Na5Li3O4 in P-43m / GGA-PBE (remark: doubtful: the cell and its end members may not have kept one structure) / energy of mixing ΔE_mix (reference states: Li2O and Na2O, both in space group Fm-3m) 115.9 meV atom⁻¹